With PBEsol on HSE06 geometries, we obtain for the La(Hf)-N(O) complex in monoclinic HfO2 (charge -1, spin 1/2, on the O site with 4 Hf at a mean 2.20 Å, about C1 symmetry, nucleus: Hf with 6 O at 2.05 to 2.24 Å and 1 N at 2.24 Å, 2.24 Å from the atom with the most spin) (remark: this charge is never the stable one; the isotropic part lacks core polarization) an isotropic hyperfine coupling constant of ¹⁷⁷Hf of -14.7 MHz and an axial part (A∥ − A_iso)/2 of the ¹⁷⁷Hf hyperfine tensor of -0.72 MHz.